DFT results

* an extra Re atom in amorphous Ta2N, relaxed from the largest voids, mean over sites: DFT-r2SCAN (remark: a learned potential made the glass) Bader charge of Re (at rest) -0.66 e, Bader volume of Re (at rest) 19.1 Å³, magnetic moment of Re (at rest) 0.0 μB, distance from Re to its nearest atom (at rest) 2.20 Å